crystal	space group	system	lab value	theory	calculated band gap [eV]
Sn₇STe₆	R-3m	-	-	r2SCANh	0.26
ScZrY₂P₂	Immm	-	-	r2SCAN+D3(BJ)	0.00
ordered BeSe₀.₄Te₀.₆	I-4m2	at 6 GPa	-	HSE06	2.41
Ga₂In₃As₄Sb	R3m	-	-	CAM-B3LYP	1.32
HgCu₂SiSeS₃	Cm	-	-	evGW0@r2SCAN	1.06
orthorhombic magnesium silicon nitride	-	-	band gap = 5.6 eV (X-ray emission and absorption)	M05	6.96
BeKSb	P-6m2	-	-	HSEsol	1.24
Y₄TeSe₃F₄	Cm	-	-	HSE06	1.94
PCl₂Br	P1	-	-	HISS	3.67
MoAl5	R-3c	-	-	HISS	0.00
Pb₂Cd₂P₃Sb	C2	on the lattice of Cd2Sn2P3Sb	-	LDA	0.00
Zn₂Mg₂Sr	I4/mmm	-	-	r2SCAN	0.00